DFT results

Formula	System	Method	Remark	Log10 of the uptake rate on Pt(111) over that on HfO2 (150 °C)	Log10 of the uptake rate on Pt(111) over that on HfO2 (250 °C)	Log10 of the uptake rate on Pt(111) over that on HfO2 (350 °C)
bare Pt(111) as against amorphous HfO2 with 6.7 × 10¹⁴ OH/cm²	initial uptake of tetrakis(dimethylamido)hafnium after the inhibitor butanethiol (100 Pa; a layer with a one-molecule gap in each cell wherever it stays), precursor partial pressure 10 Pa	transition-state theory on optB88-vdW//r2SCAN+rVV10 (no better than guessing on published processes)	r2SCAN+rVV10 missed its lab check on sticking probabilities; first steps on ideal surfaces, not a film's selectivity; one patch of a glass that a learned potential made; this approach missed its lab check on selectivity; uptake on HfO2 is rough; uptake on Pt(111) is rough	-18.8	-17.1	-15.5